Computed values

Calculations on a Si dangling bond (backed by three Si, a model of the Pb1 centre) near the interface of Si(001)/Si4O5N2 system (1.0 Å into the Si from interface 2, total charge +1, reaction: Si-H → H in one of that atom's back bonds) with r2SCAN + harmonic transition-state theory (remark: one path at one site in one model; the bonds that change differ from those named; only H's modes are counted, with one too many at the saddle; no tunnelling; the same calculation in HSE06 missed its lab check) yield a kinetic isotope effect on the reverse rate constant, k_H/k_D, at 125 °C of 1.3 and a kinetic isotope effect on the reverse rate constant, k_H/k_D, at 400 °C of 1.1.
Calculations on the reactant complex of the gas-phase abstraction Hf(CH3O)4 + Br → Hf(CH3O)3(HCHO) + HBr (doublet) with ωB97X-D3(BJ) yield an integrated spin density on the atoms of reactant 1 of 0.40.